Computed values

Compound & Symmetry & System & Theory & Ionization potential [eV] \\
\hline
BrHSTl$_2$ & P2$_1$/m & (100) surface plane, 6.0 Å slab & N12 & 4.76 \\
Cl$_5$NiRb$_2$ & I4mm & (100) surface plane, 10.5 Å slab & r²SCAN+rVV10 & 6.83 \\
Na$_2$PS$_4$Tl & I$\bar{4}$2m & (100) surface plane, 10.6 Å slab & DFT (LDA) & 5.53 \\
GaAl4P4As & Cm & (010) surface, 7.8 Å film & WC+SOC & 5.61 \\
HfSiC2 & Pmc21 & (010) surface, 18.6 Å film & revTPSS & 3.57 \\
PdPt$_3$S$_8$ & R$\bar{3}$m & 2D sheet, 1L & DFT (LDA) & 6.51 \\
(100) tetragonal Ag2 K1 P1 Se4 surface & I-42m & 13.7 Å thick layer & DFT-r2SCAN & 4.75 \\
O$_3$PbS & P2$_1$/m & (010) surface plane, 8.0 Å slab & revTPSS & 5.97 \\